Simulation summary

compound  symmetry  case  theory  result
SiC₂N₄  #224  Pt substituting for Si, 1-in-8 replacement  r2SCAN+D3(BJ)-ATM  total magnetic moment per cell 4 Bohr magnetons; maximum site-projected spin moment 1.498 Bohr magnetons
Sr₂O₅I  #5  (001) surface plane, slab thickness = 5.6 Å  BEEF-vdW  calculated VBM–CBM gap 0.00 eV